formula & symmetry & system & functional & remark & ΔE$_{f}$ [eV] \\
\hline
SrCaRu2Ge2 & P4mm & neutral Ca vacancy, 24-atom cell, from the pure elements & r2SCAN & - & 2.38 \\
V2NiCu & P4/mmm & neutral V-on-Ni antisite, 36-atom cell, from the pure elements & r2SCAN & - & 1.09 \\
Sc$_{4}$Sb$_{2}$PS & P2/m, No. 10 & neutral vacant Sc site (next to 2 P, 1 S and 3 Sb), 32-atom cell, chemical potentials of the pure elements & r2SCAN & - & 3.35 \\
Zr2S3 & P-31c & neutral Zr vacancy (site 1 of 3), 40-atom cell, S-rich & HSE06 & doubtful: it includes the strain energy of another functional's geometry & -1.54 \\
In3Ga5Sb8 & Pmm2 & neutral Sb vacancy (site 1 of 6), 32-atom cell, from the pure elements & r2SCAN & doubtful & 3.08 \\
Sc$_{5}$As$_{4}$Se & Immm, No. 71 & neutral vacant Sc site (site 2 of 3), 30-atom cell, chemical potentials of the pure elements & r2SCAN & - & 4.46 \\
TaMo$_{2}$Si$_{2}$C$_{5}$ & P3m1, No. 156 & neutral Li at an interstitial site, 40-atom cell, chemical potentials of the pure elements & PBEsol & - & -0.05 \\
MoNi$_{2}$Si$_{3}$ & Pmc2$_{1}$, No. 26 & neutral Ni antisite on the Si site (9-fold site), 24-atom cell, chemical potentials of the pure elements & r2SCAN & - & 2.48 \\
Pd$_{3}$Ni$_{3}$Ag$_{2}$Sn$_{4}$ & P2/m, No. 10 & neutral vacant Sn site (site 2 of 2), 24-atom cell, chemical potentials of the pure elements & PET-OMat-S (machine-learned potential) & - & 1.67 \\
La$_{3}$Pt$_{4}$Ge$_{4}$ & Immm, No. 71 & neutral vacant Ge site (5-fold site), 33-atom cell, chemical potentials of the pure elements & PET-OMat-S (machine-learned potential) & - & 2.13 \\
Pb$_{5}$HgTe$_{6}$ & C2/m, No. 12 & neutral vacant Te site (site 1 of 2), 36-atom cell, chemical potentials of the pure elements & HSE06 & doubtful: it includes the strain energy of another functional's geometry & 0.61 \\
NbW$_{3}$S$_{5}$Se$_{3}$ & P3m1, No. 156 & neutral vacant W site (site 3 of 3), 36-atom cell, chemical potentials of the pure elements & PET-OMat-S (machine-learned potential) & doubtful: it includes the strain energy of another functional's geometry & 4.67 \\
LaPd$_{9}$In$_{2}$ & P4/mmm, No. 123 & neutral vacant Pd site (site 2 of 4), 24-atom cell, chemical potentials of the pure elements & r2SCAN+SOC & doubtful: it includes the strain energy of another functional's geometry & 1.16 \\
MgCuIn$_{4}$ & I4/mcm, No. 140 & neutral Cu antisite on the In site, 24-atom cell, chemical potentials of the pure elements & HSE06 & doubtful: it includes the strain energy of another functional's geometry & 0.48 \\
Pd$_{3}$Tl$_{2}$Se$_{2}$ & R$\bar{3}$m, No. 166 & neutral vacant Tl site (8-fold site), 28-atom cell, chemical potentials of the pure elements & rev-vdW-DF2 & doubtful: it includes the strain energy of another functional's geometry & 1.57 \\
Ca$_{2}$Cu$_{4}$AlGe$_{3}$ & P$\bar{4}$m2, No. 115 & neutral Al antisite on the Cu site (site 3 of 3), 30-atom cell, chemical potentials of the pure elements & SevenNet-0 (machine-learned potential) & - & 0.17 \\
ordered MoS$_{0.5}$SeTe$_{0.5}$ & R3m, No. 160 & neutral S antisite on the Te site, 24-atom cell, chemical potentials of the pure elements & r2SCAN & doubtful: it includes the strain energy of another functional's geometry & -1.44 \\
TiMo3S7Se & Pm & neutral S vacancy (site 4 of 7), 24-atom cell, from the pure elements & r2SCAN+D3(BJ) & - & 2.01 \\
ScCo$_{4}$Al$_{3}$ & P4/mmm, No. 123 & neutral vacant Al site (site 3 of 3), 32-atom cell, chemical potentials of the pure elements & HSE06 & doubtful: it includes the strain energy of another functional's geometry & 3.96 \\
V$_{8}$GaC$_{4}$ & P$\bar{1}$, No. 2 & neutral Ga antisite on the vanadium site (site 1 of 4), 26-atom cell, chemical potentials of the pure elements & r2SCAN+SOC & doubtful: it includes the strain energy of another functional's geometry & 2.50 \\
Ga$_{4}$Al$_{4}$NP$_{7}$ & Cm, No. 8 & neutral vacant P site (site 3 of 7), 32-atom cell, chemical potentials of the pure elements & HSE06 & doubtful: it includes the strain energy of another functional's geometry & 3.30 \\
Ba$_{2}$Tb$_{2}$Co$_{4}$O$_{11}$ & Pmmm, No. 47 & neutral vacant Co site (6-fold site), 38-atom cell, chemical potentials of the pure elements & PBEsol & - & 1.38 \\
Ti$_{5}$Si$_{3}$N & P6$_{3}$/mcm, No. 193 & neutral O at an interstitial site, 36-atom cell, chemical potentials of the pure elements & LDA & doubtful: it includes the strain energy of another functional's geometry & -2.85 \\
IrNi5 & Amm2 & neutral Ir vacancy, 36-atom cell, Ni-rich & r2SCAN & - & 1.56 \\